Simulation summary

| crystal | space group | theory | bulk elastic modulus [GPa] |
|---|---|---|---|
| CaSrTi2O6 | Fm-3m | rigid-ion Morse (force field) | 173 |
| half-Heusler VRuSb | - | r2SCAN+SOC | 176 |